r²SCAN+rVV10 gives a cluster of 2 In atoms on the bare NiAl(110) surface (lowest in energy among the flat-lying isomers) a shortest In-In distance in the cluster of 3.34 Å, a minimum distance to surface Ni atoms of 2.70 Å, a Σq_Bader over the cluster atoms of 0.48 e, a total Hirshfeld spin moment of the cluster of 0.0 μ_B and an adhesion energy relative to the free cluster frozen in its supported geometry (positive = bound) of 4.50 eV.